Task: estimate the PBE+D3 result for LaBiAl2O6 (space group P42/mcm) (remark: doubtful: it includes the strain energy of another functional's geometry).
Answer: energy relative to the I-42m order 1.377 meV/atom